First-principles data

Within r²SCAN, an O vacancy with added NH near the interface of monoclinic HfO2(001) on amorphous SiO2 (0.7 Å into the monoclinic HfO2 from interface 1) (remark: one site in one model; a metastable level in HSE06; the same calculation in HSE06 missed its lab check) is found to have a thermodynamic transition level ε(+2/+1) referenced to the valence band maximum of monoclinic HfO₂ of 1.33 eV, a thermodynamic transition level ε(+1/0) referenced to the valence band maximum of monoclinic HfO₂ of 1.41 eV and a thermodynamic transition level ε(0/-1) referenced to the valence band maximum of monoclinic HfO₂ of 4.21 eV.